DFT results

compound & space group & method & result \\
\hline
tetragonal AgTh$_2$ & #140 & r2SCAN & Fermi-surface variation of the superconducting energy gap Δ calculated with r2SCAN 23 %; clean-limit coherence length (r2SCAN) 68 nm; London magnetic penetration depth of the defect-free crystal from r2SCAN 66 nm; λ⟨ω²⟩ 62 meV²; r2SCAN logarithmically averaged phonon energy ħω_log 7.6 meV \\
orthorhombic AgGeLaS$_4$ & #40 & HSE06 & calculated minimum vertical gap between the valence and conduction bands 2.17 eV \\
CaGa2F6 & R-3 & r2SCAN & E$_f$ -3.08 eV per atom \\
LiBH4 & I-4 & PBE & net magnetic moment μ 0.00 μB per atom \\